We ran r²SCAN+rVV10 on rhombohedral BiScTe2 (bismuth scandium telluride) (R-3m) and found that its atomic volume is 32.8 Å³/atom.
When In2GeTe (I-42d) is calculated with Boltzmann equation in r²SCAN, the wave-like tunneling fraction of the lattice thermal conductivity at 300 K from the Boltzmann transport equation with r2SCAN is 1.76 %, the max-to-min anisotropy ratio of the phonon thermal conductivity at 300 K from r²SCAN BTE calculations is 1.10, the lowest principal lattice thermal conductivity at 300 K from the phonon Boltzmann equation with r2SCAN force constants is 5.18 W/m-K, the average relative linewidth ⟨Γ/ω⟩ at 300 K from the r2SCAN phonon Boltzmann equation is 0.99 % and the r²SCAN-calculated mean κ_ph at 300 K is 5.5 W/m-K.
We ran r²SCAN+rVV10 on La6MoO12 (R-3) and found that its ρ is 6.19 g/cm³, its formation energy with respect to competing phases is 11 meV/atom and its atomisation energy per atom is 6.93 eV atom⁻¹.
We ran G0W0@r²SCAN, with spin-orbit coupling where it matters, at 300 K on trigonal catangasite (P321) and found that its DOS mass of holes m_dh from G0W0 quasiparticle bands is 5.56 mₑ.
When the orthorhombic caesium telluride(001) surface (Pnma) is calculated with r²SCAN, the specific surface energy is 0.18 J/m².
When hexagonal TaNi6In intermetallic (P63/mmc) is calculated with r²SCAN, the E_p,mid/E_p,max of the three principal plasma energies is 0.95, the flat-surface solar absorptance is 38 %, the T_vis (daylight, 10 nm thick film) is 15 %, the plasmonic FOM (−Re ε/Im ε) at 633 nm is 0.06, the reflectance at 633 nm is 63 % and the 633 nm reflectivity contrast between light polarizations is 3 points.
We ran DD-r²SCANH with spin-orbit coupling on monoclinic SrGe4O9 (C2) and found that its computed VBM–CBM gap is 6.74 eV.
We ran r²SCAN on orthorhombic Cu2CdIn2Se5 (copper cadmium indium selenide) (C2221) and found that its ρ is 5.65 g/cm³, its formation energy with respect to competing phases is 5 meV/atom and its atomisation energy per atom is 3.22 eV atom⁻¹.
We ran HSE06 on Ca2LaRuO6 (Pc) (remark: without spin-orbit coupling) and found that its N_v*K* for holes (HSE06) is 1.1, its minimum effective mass of holes over all directions at the HSE06 level is 2.85 mₑ, its m_h* in the heaviest direction (HSE06) is 10.38 mₑ, its HSE06 minimum direct VB1–VB2 splitting near the VBM is 0.08 eV, its assured hole Fermi surface complexity factor (HSE06) is 1.1 and its assured DOS mass m_d* for holes from HSE06 is 3.60 mₑ.
When tetragonal lithium calcium germanate (I-42m) (temperature: 300, mass of: Ca, mass: 137.3) is calculated with Boltzmann equation in the hybrid HSE06, with Ca's mass set to 137.3, the average κ_L at 300 K (HSE06 BTE, one element's mass modified) is 4.75 W/m-K, the maximum directional κ_lat at T = 300 K from the phonon BTE with HSE06 force constants and an artificial mass for one element is 5.19 W/m-K, the lowest directional κ_L at 300 K from the HSE06 phonon Boltzmann transport equation with one element's mass modified is 3.86 W/m-K, the lattice thermal conductivity anisotropy ratio κ_max/κ_min at 300 K (BTE, HSE06, one element's mass changed) is 1.34, the isotopically pure κ_lat at 300 K (orientational average, phonon BTE, HSE06, mass substitution on one element) is 4.85 W/m-K and the average phonon linewidth-to-frequency ratio at 300 K from the HSE06 Boltzmann transport equation with the mass of one element altered is 2.94 %.
When rhombohedral Bi2TeS2 (R-3m) is calculated with phonons at Γ and the response to a field (r²SCAN+rVV10), the static dielectric constant ε_s (AMSET input) is 79.2 and the effective phonon energy for polar optical scattering is 23 meV.
When the (100) surface of Ag2HgSiTe2Se2 (C2) is calculated with r²SCAN, the specific surface energy is 0.21 J/m².